compound; case; theory; remark; free energy of reaction (each gas at 1 bar, 25 °C) [eV]; free energy of reaction (each gas at 1 bar, 400 °C) [eV]; free energy of reaction (each gas at 1 bar, 900 °C) [eV]
amorphous As2Se3; reaction As-Se + HF → As-F + H-Se of one molecule with one As-Se bond, at one 2.41 Å bond picked as typical, with the attacked As bonded to 3 Se, and the leaving Se to 2 As at an angle of 94° to the bond; r2SCAN+rVV10; "this method missed its lab check on reaction energies; a learned potential made the glass"; 0.78; 1.26; 1.87